First-principles data

Within optB88-vdW//rev-vdW-DF2, the reaction CO* → C* + O* on Mo(110) precovered with 8.9 Cl per nm² (1.12 nm² cell) (remark: the same calculation in rev-vdW-DF2 missed its lab check on clean surfaces' barriers; the barrier may be too high, as the path starts above the reactants' lowest state) is found to have a transition-state energy relative to the adsorbed reactant of 1.43 eV and an E_TS(covered) − E_TS(clean), both relative to the gas phase of 1.54 eV.
Within optB88-vdW//rev-vdW-DF2, the reaction RhO(Cp)* → Rh(Cp)* + O* on Rh(100) (remark: the same calculation in rev-vdW-DF2 missed its lab check; a bond is so stretched that an adsorbate may be little more than its pieces; the barrier may be far too high, as the path may not begin at the reactant's lowest pose) is found to have a transition-state energy relative to the adsorbed reactant of 0.70 eV.